Computed values

[HSE06] cassiterite (tin(IV) oxide), Ni replacing Sn (NiSn), charge -1, spin 3/2, about D2h symmetry, nucleus: Ni with 6 O at 2.00 to 2.03 Å, part of the defect and with the most spin (remark: transition-metal guests' couplings missed their lab check; the ground state is unsure; much of the isotropic part may be the PAW potential's error; the orbital term is left out, and may be large): isotropic ⁶¹Ni hyperfine coupling a = 72.9 MHz
[PBEsol on HSE06 geometries] MgO (magnesium monoxide) in Fm-3m, No. 225, Ni replacing Mg (NiMg), charge +1, spin 1/2, about D4h symmetry, nucleus: Ni with 6 O at 1.94 to 2.13 Å, part of the defect and with the most spin (remark: transition-metal guests' couplings missed their lab check; much of the isotropic part may be the PAW potential's error; the orbital term is left out, and may be large): isotropic ⁶¹Ni hyperfine coupling a = 38.6 MHz